Simulation summary

crystal  space group  case  method  remark  electron band mass [m_e]
CuLaOS  P4/nmm, no. 129  under biaxial strain of +1.5% in the (110) plane  PBE+U  -  0.34
LaLuAl₂O₆ (lanthanum lutetium aluminum oxide)  P4/mmm, no. 123  -  PBE  -  0.54
MoWS2Se2  P-6m2  -0.75% biaxial strain in the (0001) plane  PBE+D3(BJ)  -  0.48
MgCd4Zn3O8  Pm  +1.2% uniaxial strain along [001]  revTPSS  doubtful: the gap is so narrow that the bands may be inverted  0.07
Cu₂InAlSe₄ (copper indium aluminum selenide)  P3̄m1, no. 164  -  PBE  -  0.13
Al₃As₃GaP  Cm, no. 8  -  SCAN  doubtful  0.28
AgLiTa2O6  Cmmm  at 12 GPa  RPBE  -  0.40
Ge₂O₆TiZr  I4mm, no. 107  -  mBJ  -  0.46